[PBE0-D3(BJ)/SMD//B3LYP-D4] Si–O bond-breaking reaction between the F⁻ ion and Si(OH)3-OH under aqueous conditions, 6 further explicit waters, etchant at 1 mol/L, an alternative to the lowest path found, associative path (remark: this method missed its lab check): ΔG‡ at 25 °C (maximum rise in G from the reactants or any prior minimum) = 70.3 kJ mol⁻¹